DFT results

At the DFT (r2SCAN) level, Ti_Al near the a-Al2O3/a-InGa3Zn2O8 interface (site in the amorphous InGa3Zn2O8 film, 0.0 Å off interface 1, CN = 5 (O)) (remark: one site in one model; shallow levels aren't counted) shows a stable charge q between the valence and conduction band edges of a-InGa3Zn2O8 of 1 e.